Calculated properties

rhombohedral BiAlO<sub>3</sub> by DFT-r2SCAN -> compliances at 0 K (S11 + S12) 2.48 1/TPa, compliances at 0 K (S13) -0.34 1/TPa, compliances at 0 K (S33) 4.35 1/TPa